Calculated properties

crystal, symmetry, theory, net magnetization [μ_B/atom]
orthorhombic Be3Ni6C, "Cmmm, orthorhombic", r2SCAN, 0.00